Simulation summary

r²SCAN + spin-orbit coupling gives holes in LiGaW2O8 (space group P2/c) (remark: The holes are so heavy that they may hop rather than move in bands, which the calculation assumes) a Seebeck coefficient at 300 K and a carrier concentration of 1e+18 cm⁻³ of 783 uV/K, a Seebeck coefficient at 300 K and a carrier concentration of 1e+19 cm⁻³ of 584 uV/K, a Seebeck coefficient at 300 K and a carrier concentration of 1e+20 cm⁻³ of 387 uV/K and a Seebeck coefficient at 300 K and a carrier concentration of 1e+21 cm⁻³ of 199 uV/K.
HSE06 + spin-orbit coupling gives holes in NaZr2(PO4)3 (space group R-3c) a Seebeck coefficient at 300 K and a carrier concentration of 1e+18 cm⁻³ of 606 uV/K, a Seebeck coefficient at 300 K and a carrier concentration of 1e+19 cm⁻³ of 408 uV/K, a Seebeck coefficient at 300 K and a carrier concentration of 1e+20 cm⁻³ of 216 uV/K and a Seebeck coefficient at 300 K and a carrier concentration of 1e+21 cm⁻³ of 63 uV/K.
HSE06 + spin-orbit coupling gives holes in LiGaCl4 (space group P21/c) (remark: The holes are so heavy that they may hop rather than move in bands, which the calculation assumes) a Seebeck coefficient at 300 K and a carrier concentration of 1e+18 cm⁻³ of 703 uV/K, a Seebeck coefficient at 300 K and a carrier concentration of 1e+19 cm⁻³ of 505 uV/K, a Seebeck coefficient at 300 K and a carrier concentration of 1e+20 cm⁻³ of 312 uV/K and a Seebeck coefficient at 300 K and a carrier concentration of 1e+21 cm⁻³ of 146 uV/K.
HSE06 + spin-orbit coupling predicts that mobile electrons in MgHfO₃ (space group R3c) has a Seebeck coefficient at 300 K and a carrier concentration of 1e+18 cm⁻³ of -535 uV/K, a Seebeck coefficient at 300 K and a carrier concentration of 1e+19 cm⁻³ of -350 uV/K, a Seebeck coefficient at 300 K and a carrier concentration of 1e+20 cm⁻³ of -232 uV/K and a Seebeck coefficient at 300 K and a carrier concentration of 1e+21 cm⁻³ of -153 uV/K.
r²SCAN + spin-orbit coupling gives mobile electrons in In₄GeS₃ (space group I4/mmm) (remark: The undoped crystal's own electrons and holes change the coefficient by 10 μV/K or more up to 10²¹ per cm³ at 300 K, up to 10²¹ at 600 K and up to 10²¹ at 900 K, and the second set's often at heavier doping and lower temperature too. Those values hang on the overlap, and on giving electrons and holes the same relaxation time. r2SCAN can close a real gap. HSE06 gives these bands no gap) a Seebeck coefficient at 300 K and a carrier concentration of 1e+18 cm⁻³ of -3 uV/K, a Seebeck coefficient at 300 K and a carrier concentration of 1e+19 cm⁻³ of -3 uV/K, a Seebeck coefficient at 300 K and a carrier concentration of 1e+20 cm⁻³ of -2 uV/K and a Seebeck coefficient at 300 K and a carrier concentration of 1e+21 cm⁻³ of -1 uV/K.
HSE06 + spin-orbit coupling predicts that mobile electrons in C₆H₃CsN₂O₆ (space group P1̄) has a Seebeck coefficient at 300 K and a carrier concentration of 1e+18 cm⁻³ of -660 uV/K, a Seebeck coefficient at 300 K and a carrier concentration of 1e+19 cm⁻³ of -462 uV/K, a Seebeck coefficient at 300 K and a carrier concentration of 1e+20 cm⁻³ of -267 uV/K and a Seebeck coefficient at 300 K and a carrier concentration of 1e+21 cm⁻³ of -87 uV/K.
r²SCAN + spin-orbit coupling predicts that hole carriers in CuAl₂AsSe₂ (space group I4̄m2) (remark: The undoped crystal's own electrons and holes change the coefficient by 10 μV/K or more up to 10¹⁸ per cm³ at 900 K, and the second set's often at heavier doping and lower temperature too. Those values hang on the gap, and on giving electrons and holes the same relaxation time. r2SCAN usually makes a gap too narrow. HSE06 gives these bands a gap of 1.77 eV) has a Seebeck coefficient at 300 K and a carrier concentration of 1e+18 cm⁻³ of 568 uV/K, a Seebeck coefficient at 300 K and a carrier concentration of 1e+19 cm⁻³ of 373 uV/K, a Seebeck coefficient at 300 K and a carrier concentration of 1e+20 cm⁻³ of 195 uV/K and a Seebeck coefficient at 300 K and a carrier concentration of 1e+21 cm⁻³ of 82 uV/K.
HSE06 + spin-orbit coupling gives mobile electrons in ZnWN₂ (space group P6₃/mmc) a Seebeck coefficient at 300 K and a carrier concentration of 1e+18 cm⁻³ of -550 uV/K, a Seebeck coefficient at 300 K and a carrier concentration of 1e+19 cm⁻³ of -353 uV/K, a Seebeck coefficient at 300 K and a carrier concentration of 1e+20 cm⁻³ of -168 uV/K and a Seebeck coefficient at 300 K and a carrier concentration of 1e+21 cm⁻³ of -48 uV/K.